Calculated properties

1. bare m-HfO₂(1̄11) surface, surface O atom (bonded to 2 Hf, and to C of the adsorbate; 0.1 Å above the adsorbate-free surface's top heavy atom) beside intact adsorbed hexafluorobutadiene, adsorption density 0.76 nm⁻²: r2SCAN+rVV10 (remark: at best metastable, as a reacted form is lower) distance from O to its nearest bonded Hf neighbour 2.21 Å, longest O–Hf bond length 2.23 Å, surface–adsorbate O–C bond length 1.35 Å